DFT results

Compound & Space group & Case & Functional & EA [eV] \\
\hline
trigonal BaSbAsO$_6$ & P312 & (11-20) surface plane, thickness t = 7.7 Å & r2SCAN+rVV10 & 4.21 \\
aluminium oxychloride (AlOCl) & - & two-dimensional crystal & PBEsol & 3.85 \\